Simulation summary

Compound  Case  Theory  Remark  Result
bare Au(111) substrate  ordered monolayer of C6H6O (R-OH → RO* + ½ H2, R = phenyl)  r2SCAN+rVV10 on rev-vdW-DF2 geometries  not checked against measurements; without the herringbone reconstruction; a small difference, which magnifies errors  reaction energy per added molecule (on going from 3.43 to 3.92 per nm², negative if favourable) 1.0 eV; reaction energy per added molecule (on going from 3.92 to 4.58 per nm², negative if favourable) 0.5 eV
bare Ni(111) substrate  ordered monolayer of the phosphonic acid C11H23O3P (R-PO(OH)2 → RPO3H* + ½ H2, R = undec-10-enyl)  optB88-vdW on rev-vdW-DF2 geometries  not checked against measurements; a small difference, which magnifies errors  reaction energy per added molecule (on going from 3.21 to 3.85 per nm², negative if favourable) -2.5 eV; reaction energy per added molecule (on going from 3.85 to 4.81 per nm², negative if favourable) -3.1 eV
bare rutile GeO2(110)  ordered monolayer of the carboxylic acid C13H26O2 (R-COOH → RCOO* + H*, R = dodecyl, H* on a surface anion)  optB88-vdW on rev-vdW-DF2 geometries  not checked against measurements; sensitive to the slab's thickness; a small difference, which magnifies errors  reaction energy per added molecule (on going from 2.80 to 3.74 per nm², negative if favourable) -3.6 eV
bare (-111)-oriented monoclinic ZrO2 surface  ordered monolayer of the thiol C7H8S (R-SH → RS* + H*, R = benzyl, H* on a surface anion)  rev-vdW-DF2  not checked against measurements; a small difference, which magnifies errors; at one density or more, protons moved, so the layer isn't quite the equation's product  reaction energy per added molecule (on going from 2.25 to 4.51 per nm², negative if favourable) -1.1 eV
bare rutile SnO2(110)  ordered monolayer of the phosphonic acid C11H25O4P (R-PO(OH)2 → RPO3H* + H*, R = 11-hydroxyundecyl, H* on a surface anion)  BEEF-vdW on rev-vdW-DF2 geometries  not checked against measurements; sensitive to the slab's thickness; a small difference, which magnifies errors; at one density or more, not every molecule is bonded to the surface; at one density or more, a proton has passed between the heads, so the equation gives their average form  reaction energy per added molecule (on going from 3.11 to 4.66 per nm², negative if favourable) -1.6 eV
bare Ru(0001) substrate  ordered monolayer of the phosphonic acid C12H27O3P (R-PO(OH)2 → RPO3H* + ½ H2, R = dodecyl)  r2SCAN+rVV10 on rev-vdW-DF2 geometries  not checked against measurements; a small difference, which magnifies errors  reaction energy per added molecule (on going from 3.17 to 3.97 per nm², negative if favourable) -3.7 eV; reaction energy per added molecule (on going from 3.97 to 4.54 per nm², negative if favourable) -4.1 eV
bare W(110) substrate  ordered monolayer of the sulfonic acid C18H38O3S (R-SO3H → RSO3* + ½ H2, R = octadecyl)  r2SCAN+rVV10 on rev-vdW-DF2 geometries  not checked against measurements; a small difference, which magnifies errors  reaction energy per added molecule (on going from 3.54 to 4.04 per nm², negative if favourable) -4.4 eV; reaction energy per added molecule (on going from 4.04 to 4.72 per nm², negative if favourable) -5.0 eV
bare GaN(10-10)  ordered monolayer of the thiol C10H5F17S (R-SH → RS* + H*, R = 1H,1H,2H,2H-perfluorodecyl, H* on a surface anion)  rev-vdW-DF2  not checked against measurements; a small difference, which magnifies errors  reaction energy per added molecule (on going from 2.03 to 2.43 per nm², negative if favourable) -3.3 eV; reaction energy per added molecule (on going from 2.43 to 3.04 per nm², negative if favourable) -3.4 eV
bare Pd(111) substrate  ordered monolayer of the amine C10H6F17N (R-NH2 → RNH2*, R = 1H,1H,2H,2H-perfluorodecyl)  BEEF-vdW on rev-vdW-DF2 geometries  not checked against measurements; r2SCAN+rVV10's magnetism here may be an artefact; a small difference, which magnifies errors  reaction energy per added molecule (on going from 2.54 to 3.05 per nm², negative if favourable) -0.3 eV; reaction energy per added molecule (on going from 3.05 to 3.81 per nm², negative if favourable) -1.8 eV
uncoated NiAl(110) substrate  ordered monolayer of the phosphonic acid C12H24F3O3P (R-PO(OH)2 → RPO3H* + ½ H2, R = 12,12,12-trifluorododecyl)  BEEF-vdW on rev-vdW-DF2 geometries  not checked against measurements; a small difference, which magnifies errors  reaction energy per added molecule (on going from 2.89 to 3.46 per nm², negative if favourable) -3.0 eV; reaction energy per added molecule (on going from 3.46 to 4.33 per nm², negative if favourable) -3.0 eV
bare AlN(10-10)  ordered monolayer of the carboxylic acid C13H23F3O2 (R-COOH → RCOO* + H*, R = 12,12,12-trifluorododecyl, H* on a surface anion)  optB88-vdW on rev-vdW-DF2 geometries  not checked against measurements; a small difference, which magnifies errors  reaction energy per added molecule (on going from 2.59 to 3.24 per nm², negative if favourable) -6.4 eV; reaction energy per added molecule (on going from 3.24 to 4.32 per nm², negative if favourable) -3.7 eV
bare Ta(110) substrate  ordered monolayer of the carboxylic acid C12H22O2 (R-COOH → RCOO* + ½ H2, R = undec-10-enyl)  r2SCAN+rVV10 on rev-vdW-DF2 geometries  not checked against measurements; a small difference, which magnifies errors; at one density or more, a carboxylate has bent over, and binds through its carbon too  reaction energy per added molecule (on going from 3.72 to 4.35 per nm², negative if favourable) -3.5 eV; reaction energy per added molecule (on going from 4.35 to 5.21 per nm², negative if favourable) -3.2 eV
adsorbate-free β-phase Ga2O3(010)  ordered monolayer of the sulfonic acid C12H26O3S (R-SO3H → RSO3* + H*, R = dodecyl, H* on a surface anion)  BEEF-vdW on rev-vdW-DF2 geometries  not checked against measurements; the uncoated surface has a lower, rebuilt form; a small difference, which magnifies errors  reaction energy per added molecule (on going from 1.46 to 2.91 per nm², negative if favourable) -2.9 eV; reaction energy per added molecule (on going from 2.91 to 4.37 per nm², negative if favourable) -2.4 eV
bare Ir(111) substrate  ordered monolayer of the phosphonic acid C11H25O3P (R-PO(OH)2 → RPO3H* + ½ H2, R = undecyl)  r2SCAN+rVV10 on rev-vdW-DF2 geometries  not checked against measurements; a thicker slab probably binds a little more strongly; a small difference, which magnifies errors  reaction energy per added molecule (on going from 3.93 to 4.49 per nm², negative if favourable) -2.4 eV; reaction energy per added molecule (on going from 4.49 to 5.24 per nm², negative if favourable) -2.0 eV
bare (0001) surface of θ-TaN ending in an Ta layer  ordered monolayer of the phosphonic acid C10H6F17O3P (R-PO(OH)2 → RPO3H* + ½ H2, R = 1H,1H,2H,2H-perfluorodecyl)  optB88-vdW on rev-vdW-DF2 geometries  not checked against measurements; the uncoated surface has a lower, rebuilt form; a small difference, which magnifies errors; at one density or more, a head's P has sunk onto the metal, so it's no plain phosphonate; at one density or more, a packing that reacted further is lower, so the layer may not last; at one density or more, a proton has passed between the heads, so the equation gives their average form  reaction energy per added molecule (on going from 3.36 to 3.84 per nm², negative if favourable) -8.7 eV
bare Al(111)  ordered monolayer of the alcohol C8H18O (R-OH → RO* + ½ H2, R = octyl)  optB88-vdW on rev-vdW-DF2 geometries  not checked against measurements; a thicker slab binds a little more weakly; a small difference, which magnifies errors  reaction energy per added molecule (on going from 3.63 to 4.15 per nm², negative if favourable) -2.0 eV; reaction energy per added molecule (on going from 4.15 to 4.84 per nm², negative if favourable) -1.3 eV
uncoated RuO2(110) substrate  ordered monolayer of the amine C12H27N (R-NH2 → RNH2*, R = dodecyl)  r2SCAN+rVV10 on rev-vdW-DF2 geometries  not checked against measurements; r2SCAN+rVV10's magnetism here may be an artefact; a small difference, which magnifies errors; at one density or more, without spin, though the layer may be magnetic  reaction energy per added molecule (on going from 2.55 to 3.40 per nm², negative if favourable) -2.4 eV
hydroxylated m-HfO2(-111) (terminal OH: 2.3 per nm², bridging OH: 2.3 per nm²)  ordered monolayer of the silanetriol C8H20O3Si (O-H* + R-Si(OH)3 → O-Si(OH)2R* + H2O, R = octyl)  r2SCAN+rVV10 on rev-vdW-DF2 geometries  not checked against measurements; the silanes aren't cross-linked; a small difference, which magnifies errors; at one density or more, protons moved, so the layer isn't quite the equation's product; at one density or more, includes a rearrangement of the surface  reaction energy per added molecule (on going from 2.29 to 4.58 per nm², negative if favourable) -1.2 eV
bare Rh(111) substrate  ordered monolayer of the thiol C11H25NS (R-SH → RS* + ½ H2, R = 11-aminoundecyl)  rev-vdW-DF2  not checked against measurements; a small difference, which magnifies errors  reaction energy per added molecule (on going from 4.02 to 4.60 per nm², negative if favourable) -2.1 eV; reaction energy per added molecule (on going from 4.60 to 5.36 per nm², negative if favourable) -2.3 eV
bare Cu(110) substrate  ordered monolayer of the thiol C6H6S (R-SH → RS* + ½ H2, R = phenyl)  r2SCAN+rVV10 on rev-vdW-DF2 geometries  not checked against measurements; without the metal adatoms that real thiolates bind; a thicker slab binds a little more weakly; a small difference, which magnifies errors; at one density or more, a ring has leant over, and binds through its carbons  reaction energy per added molecule (on going from 3.19 to 3.72 per nm², negative if favourable) -1.3 eV
bare wurtzite ZnO(10-10)  ordered monolayer of the carboxylic acid C13H23F3O2 (R-COOH → RCOO* + H*, R = 12,12,12-trifluorododecyl, H* on a surface anion)  BEEF-vdW on rev-vdW-DF2 geometries  not checked against measurements; a small difference, which magnifies errors  reaction energy per added molecule (on going from 2.39 to 2.98 per nm², negative if favourable) -3.2 eV; reaction energy per added molecule (on going from 2.98 to 3.98 per nm², negative if favourable) -1.5 eV
bare rutile TiO2(110)  ordered monolayer of the carboxylic acid C7H6O2 (R-COOH → RCOO* + H*, R = phenyl, H* on a surface anion)  BEEF-vdW on rev-vdW-DF2 geometries  not checked against measurements; sensitive to the slab's thickness; a small difference, which magnifies errors  reaction energy per added molecule (on going from 2.61 to 3.49 per nm², negative if favourable) -1.0 eV
bare Ag(111) substrate  ordered monolayer of the phosphonic acid C6H7O3P (R-PO(OH)2 → RPO3H* + ½ H2, R = phenyl)  optB88-vdW on rev-vdW-DF2 geometries  not checked against measurements; a small difference, which magnifies errors  reaction energy per added molecule (on going from 3.47 to 3.97 per nm², negative if favourable) -2.6 eV; reaction energy per added molecule (on going from 3.97 to 4.63 per nm², negative if favourable) -2.1 eV
bare Pt(111) substrate  ordered monolayer of the alkyne C12H5F17 (R-C≡CH → RCC* + ½ H2, R = 1H,1H,2H,2H-perfluorodecyl)  rev-vdW-DF2  not checked against measurements; a small difference, which magnifies errors  reaction energy per added molecule (on going from 2.50 to 3.00 per nm², negative if favourable) -2.1 eV; reaction energy per added molecule (on going from 3.00 to 3.75 per nm², negative if favourable) -0.7 eV